DFT results

When interstitial He in TiC (space group Fm-3m) (He takes a site of C and pushes that atom out, under 1 bar of He, if no compound forms) is calculated with r2SCAN+rVV10 on rescaled r2SCAN geometries (remark: not checked against measurements), the log₁₀ solubility of He (He/host atomic ratio) at 100 °C is -73.2, the log₁₀ solubility of He (He/host atomic ratio) at 400 °C is -42.7 and the log₁₀ solubility of He (He/host atomic ratio) at 800 °C is -28.5.
We ran r2SCAN+rVV10 on rescaled r2SCAN geometries on He in an interstitial position in pentatitanium trisilicide (Ti₅Si₃) (space group P6₃/mcm) (in equilibrium with helium at 1 bar, assuming no compound precipitates) (remark: not checked against measurements) and found that its log₁₀ solubility of He (He/host atomic ratio) at 100 °C is -37.7, its log₁₀ solubility of He (He/host atomic ratio) at 400 °C is -24.0 and its log₁₀ solubility of He (He/host atomic ratio) at 800 °C is -17.6.